DFT results

hcp Cd [P63/mmc] by optPBE-vdW → wavenumber of the lowest-lying optical phonon at the Brillouin zone centre (negative if imaginary) 27.63 cm-1
CaCoO6Pt [P312, No. 149] by HSE06 (remark: doubtful: the run may have ended in a false, metastable or unconverged electronic or spin state) → wavenumber of the lowest-lying optical phonon at the Brillouin zone centre (negative if imaginary) -1502 cm-1
ordered BeCdZn0.5Hg0.5S3 [Cm, No. 8] by r2SCAN → wavenumber of the lowest-lying optical phonon at the Brillouin zone centre (negative if imaginary) 24.99 cm-1, relative permittivity ε_r (electronic contribution, averaged over directions) 5.785, directionally averaged long-wavelength refractive index 2.405
HgPdSc4 [P4/mmm, No. 123] by SevenNet-l3i5 (machine-learned potential) → wavenumber of the lowest-lying optical phonon at the Brillouin zone centre (negative if imaginary) 47.90 cm-1
Li2Hg2PSb [R3m], -1.5% uniaxial strain along [1-100] by LDA → wavenumber of the lowest-lying optical phonon at the Brillouin zone centre (negative if imaginary) 24.98 cm-1
BrClLuScTe2 [Pmm2, No. 25], +3% biaxial strain in the (001) plane by HSE06+D3 → wavenumber of the lowest-lying optical phonon at the Brillouin zone centre (negative if imaginary) 51.42 cm-1
cubic Cu3N by PBEsol → wavenumber of the lowest-lying optical phonon at the Brillouin zone centre (negative if imaginary) 91.50 cm-1
LuN2Ti [R-3m, No. 166] by PBEsol → wavenumber of the lowest-lying optical phonon at the Brillouin zone centre (negative if imaginary) 167.9 cm-1, ab-plane electron-phonon resistivity at 300 K 17.28 μΩ-cm, c-axis ρ_e-ph at 300 K 13.37 μΩ-cm, e-ph coupling constant 0.438, mean free path of electrons at 300 K 6.863 nm
AuMoV2 [P4/mmm, No. 123], on the lattice of Ti2MoAu by r2SCAN → wavenumber of the lowest-lying optical phonon at the Brillouin zone centre (negative if imaginary) 91.10 cm-1
Be4CsP3 [P4/mmm, No. 123] by PBEsol → wavenumber of the lowest-lying optical phonon at the Brillouin zone centre (negative if imaginary) 73.73 cm-1
Ag2RhTi [I4/mmm, No. 139] by LDA → wavenumber of the lowest-lying optical phonon at the Brillouin zone centre (negative if imaginary) 95.49 cm-1
ordered Hg0.25Zn0.75S0.75Te0.25 [P3m1, No. 156] by PET-OMAD-S+D3(BJ) (machine-learned potential) → wavenumber of the lowest-lying optical phonon at the Brillouin zone centre (negative if imaginary) 14.60 cm-1
Cl4Ge [C2/c, No. 15], at 3 GPa by rev-vdW-DF2 → wavenumber of the lowest-lying optical phonon at the Brillouin zone centre (negative if imaginary) 60.44 cm-1
A15 V3Au [Pm-3n], on the lattice of V3Ga by r2SCAN → wavenumber of the lowest-lying optical phonon at the Brillouin zone centre (negative if imaginary) 105.6 cm-1
AlAuZr [F-43m, No. 216] by PET-MAD-S 1.6 (machine-learned potential) → wavenumber of the lowest-lying optical phonon at the Brillouin zone centre (negative if imaginary) 178.2 cm-1, κ_l,avg (300 K) 16.04 W/(m K), average lattice thermal conductivity of the isotopically pure crystal at 300 K 16.19 W/(m K)
InPd3 [Pm-3m, No. 221], +0.75% biaxial strain in the (111) plane by r2SCAN → wavenumber of the lowest-lying optical phonon at the Brillouin zone centre (negative if imaginary) 115.4 cm-1